Simulation summary

r2SCAN run on a-InGaZnO4 (cooling rate 3 K/ps), Zn atom (with a share of the trapped electrons; neighbours O at 2.01, 2.07 and 2.07 Å; nearest metal Ga at 2.40 Å; 1.41 Å from the defect) at an O vacancy holding one H (charge -1; as H on metal; the missing O was bonded to 2 In and 1 Zn; nearest metals Zn at 1.4 Å, Ga at 1.5 Å, In at 2.4 Å, Zn at 2.9 Å and Zn at 3.5 Å) (remark: such values missed their lab check; a learned potential made the glass; metals trap two of the electrons, and in HSE06 such forms are almost never as stable as charge +1) finished: C_Q(⁶⁷Zn) = -24.6 MHz, η (EFG) = 0.52